ruthenium deposition on Ru(0001) by thermal ALD cycles of a CpRu(CO)2(CH2CH3) dose, exposure to O2 and a final CH3OH step, doses: 10 Pa for 2 s then 100 Pa for 10 s then 100 Pa for 10 s, with 5 s purges
functional: a mean-field microkinetic model on rev-vdW-DF2 (worse than guessing on published processes)
remark: this model missed its lab check; the model has no sink for the precursor's carbon, so any that stays limits growth; no growth of Ru, with solid RuO2 favoured; that may be false, as this functional puts deposition too far uphill
net Ru growth per cycle (100 °C): 0.00 atoms/nm²